Simulation summary

When tetragonal P42/nmc Hf<sub>0.5</sub>Zr<sub>0.5</sub>O<sub>2</sub> with Gd substituting 3.12% of the cation sites and F substituting 1.56% of the anion sites (zero stress, one Zr<sub>16</sub>Hf<sub>15</sub>GdO<sub>63</sub>F special quasirandom structure (SQS)) is calculated with r2SCAN+rVV10, the volume per cation site is 33.53 Å³. We ran r2SCAN+rVV10 on the P21/c monoclinic phase of HfO<sub>2</sub> with Sc dopants at 6.25% of cation sites and charge-neutralizing O vacancies at 1.56% of sites (film constrained in plane to the (111) net of the polar phase, biaxially strained by -3%, own lowest-energy orientation, alloy modeled by one Hf<sub>30</sub>Sc<sub>2</sub>O<sub>63</sub> SQS) (remark: the monoclinic phase is strongly distorted) and found that its volume per cation site is 33.73 Å³ and its mean in-plane stress (positive if tensile) is -5.5 GPa. When HfO<sub>2</sub>:Si (Pca2₁, Si on 6.25% of cation sites) (stress-free, single Hf<sub>30</sub>Si<sub>2</sub>O<sub>64</sub> special quasirandom structure, collective polarization reversal through the nonpolar tetragonal intermediate) is calculated with r2SCAN+rVV10 (remark: the tetragonal structure is distorted), the volume per cation site (at the transition state) is 33.24 Å³ and the computed band gap (at the transition state) is 4.9 eV. When strontium-doped Hf<sub>0.5</sub>Zr<sub>0.5</sub>O<sub>2</sub>, antipolar orthorhombic phase (Pbca), 6.25% of cation sites doped, 3.12% of oxygen sites vacant as compensation (zero stress, one Hf<sub>15</sub>Zr<sub>15</sub>Sr<sub>2</sub>O<sub>62</sub> special quasirandom structure (SQS)) is calculated with r2SCAN+rVV10, the volume per cation site is 33.78 Å³. We ran r2SCAN+rVV10 on polar orthorhombic (Pca21) ZrO2 with Al on 6.25% of the cation sites and compensating vacancies on 1.56% of the O sites ((001) film at -1% biaxial strain, one quasi-random Zr30Al2O63 cell, lowest unconstrained path found for polarization reversal in 32 formula units) and found that its volume per cation site (at the transition state) is 33.26 Å³ and its computed band gap (at the transition state) is 4.1 eV. We ran r2SCAN+rVV10 on polar orthorhombic (Pca21) Hf0.5Zr0.5O2 with Y on 6.25% of the cation sites and compensating vacancies on 1.56% of the O sites ((111) film at -2% biaxial strain, one quasi-random Hf15Zr15Y2O63 cell, lowest unconstrained path found for polarization reversal in 32 formula units) and found that its volume per cation site (at the transition state) is 33.36 Å³ and its computed band gap (at the transition state) is 3.7 eV. When polar o-HfO<sub>2</sub> with 6.25% of the cations replaced by La and 1.56% of the O sites left vacant as compensation (stress-free, single Hf<sub>30</sub>La<sub>2</sub>O<sub>63</sub> special quasirandom structure, collective polarization reversal through the nonpolar tetragonal intermediate) is calculated with r2SCAN+rVV10 (remark: the tetragonal structure is distorted), the volume per cation site (at the transition state) is 33.94 Å³ and the computed band gap (at the transition state) is 4.7 eV. We ran r2SCAN+rVV10 on polar orthorhombic (Pca21) ZrO2 with B on 6.25% of the cation sites and compensating vacancies on 1.56% of the O sites (stress-free, one quasi-random Zr30B2O63 cell) and found that its volume per cation site is 33.80 Å³ and its mean polar displacement of the anions from their fluorite sites is 0.249 Å.